* rutile germania, initial symmetry Pnnm: r²SCAN (remark: doubtful: it includes the strain energy of another functional's geometry) energy relative to the rutile phase 0.01 meV per atom
* fluorite-type SiO2 (Fm-3m): AM05 energy relative to the rutile phase 1067 meV per atom